Crystal, Space group, System, Functional, Remark, Result
Ge4TeSe3, P3m1, -, r2SCAN+rVV10, -, formation energy per atom -0.18 eV atom⁻¹
Zr2GaC, P63/mmc, Br_i, r2SCAN, with one Ga atom pushed out of its site, volume change on inserting one Br atom 6.1 Å³